- ScLuAl2Se6 (P2_1/c): SCAN formation enthalpy -1.3 eV/atom
- C (Fd-3m), -0.5% isotropic strain within the (001) plane: PET-MAD-S 1.6 (machine-learned potential) energy difference ΔE with respect to the unstrained lattice 1.038 meV atom⁻¹, average in-plane stress (tensile positive) -5.770 GPa